3C-silicon carbide, Ag substitutional on C, charge +3, no free-carrier scattering by PBEsol (partly with r2SCAN force constants) + T-matrix and Boltzmann transport (remark: the same calculation in r2SCAN missed its lab check on dopants that give free carriers; the defect's scattering is probably a little low; rough, as it's largely extrapolated to long waves; from a small supercell, whose images affect the defect strongly) → lattice thermal conductivity κ$_L$ (300 K, 1e21 defects/cm³) 43.1 W/(m K)
wurtzite aluminum nitride, Ta substitutional on Al, charge +2, no free-carrier scattering, 1e20 defects/cm³, averaged over directions by r2SCAN + T-matrix and Boltzmann transport (remark: this method missed its lab check on dopants that give free carriers; the defect's scattering is probably a little low) → phonon thermal conductivity at room temperature with defect-induced force-constant changes but no mass difference 238 W/(m K)
zinc-blende aluminum arsenide, Sn substitutional on As, charge -1, no free-carrier scattering, 1e20 defects/cm³ by HSE06 (partly with r2SCAN force constants) + T-matrix and Boltzmann transport (remark: the same calculation in r2SCAN missed its lab check on dopants that give free carriers; the defect's scattering is probably a little low) → phonon thermal conductivity at room temperature with defect-induced force-constant changes but no mass difference 61.6 W/(m K)
β-gallia [C2/m, monoclinic], Pt substitutional on Ga, octahedral Ga site, charge +1, no free-carrier scattering, 1e20 defects/cm³, axes b < c < a by PBEsol (partly with r2SCAN force constants) + T-matrix and Boltzmann transport (remark: the same calculation in r2SCAN missed its lab check on dopants that give free carriers; the defect's scattering is probably a little low) → a-axis phonon thermal conductivity at room temperature 11.5 W/(m K), κ$_{ph}$ (∥ b, T = 300 K) 18.9 W/(m K), lattice thermal conductivity κ$_L$ along c* at room temperature 15.0 W/(m K)